Calculated properties

## AlPt$_2$Y (#62)
r2SCAN results
yttrium 4d density of states at the Fermi energy per eV per yttrium atom: 0.62
platinum 5d density of states at the Fermi energy per eV per platinum atom: 0.21
aluminum 3p density of states at the Fermi energy per eV per aluminum atom: 0.53

## Ba9Pt2Au4 (P-3c1)
r2SCAN results
mean Bader charge on barium atoms: 1.07 e
mean Bader charge on platinum atoms: -1.82 e
mean Bader charge on gold atoms: -1.49 e

## BaCuS$_3$Sm (#63)
r2SCAN results
bulk modulus divided by modulus of rigidity: 2.21
longitudinal sound velocity v$_L$: 4.16 km s⁻¹
transverse sound velocity: 2.21 km s⁻¹
average speed of sound: 2.47 km s⁻¹
Debye temperature (Θ$_D$): 256 K
lower limit of lattice thermal conductivity: 0.58 W m⁻¹ K⁻¹

## RbTl2VCl5 (Immm)
r²SCAN+U+rVV10 results
total magnetic moment per atom: 0.00 μB/atom